Calculated properties

[r2SCAN+rVV10] MnPO4 (C2/c): formation energy from the elements = -2.34 eV atom⁻¹
[r2SCAN] Be2RuV (I4/mmm), no spin: atomic volume = 10.7 Å3/atom
[PBE] NiMoSiP (Pnma): magnetization M = 0.00 Bohr magnetons per atom
[HSE06] MnNaSe2 (Pm): calculated E_gap = 0.75 eV
[r2SCAN+U] Cs2Ga2U3O13 (R-3m): calculated density = 6.15 g/cm³
[r2SCAN+rVV10] EuPb2P2 (P63/mmc): formation energy from the elements = -0.63 eV atom⁻¹
[r2SCAN] Tl6Co2Mg3Rb (P6/mmm): magnetization M = 0.00 Bohr magnetons per atom
[r2SCAN+rVV10] Hf2CdSrO6 (Imm2): magnetization M = 0.00 Bohr magnetons per atom
[HSE06] NiRb2F6 (Fm-3m): calculated E_gap = 4.68 eV
[PBE] Eu2GeS4 (Ama2): formation energy from the elements = -1.40 eV atom⁻¹
[r2SCAN] Hg2Sr2Te3F2 (I-4m2): calculated density = 6.63 g/cm³, formation energy with respect to competing phases = 35 meV atom⁻¹, cohesive energy = 3.37 eV atom⁻¹
[r2SCAN+rVV10] Ni2KO4 (Pmmn): atomic volume = 12.3 Å3/atom